Calculated properties

K2NaGaCl6 [Fm-3m, no. 225] was studied in SevenNet-0 (machine-learned potential), where its formation energy per atom equals -1.7 eV/atom. ordered Hf0.5Zr0.5Si4C5 [Cm, no. 8] was studied in PBE, where its formation energy per atom equals -0.1 eV/atom. Within r²SCAN, LaPdGa6 [P4/mmm, no. 123] (remark: doubtful: it includes the strain energy of another functional's geometry) is found to have a formation energy per atom of -0.6 eV/atom. Within PBE+U, Li2Ni2TeO6 [C2/m] is found to have a formation energy per atom of -1.7 eV/atom.